First-principles data

Compound	Space group	Theory	Remark	Hole mass (harmonic mean over directions) [m_e]
KHg2PSe4	I222	rSCAN	-	0.340
Li2CdSiSe2Te2	Fmm2	SG4	doubtful	0.657
AlN	Fm-3m	DFT-r2SCAN	-	0.583
InYCl6	C2/m	rev-vdW-DF2	doubtful	1.936